Crystal  Symmetry  Case  Method  Formation energy [eV]
Cd2HgZnS4  P1  neutral Zn vacancy (V_Zn), vs. pure elements, 32 atoms/cell  SevenNet-l3i5 (machine-learned potential)  3.05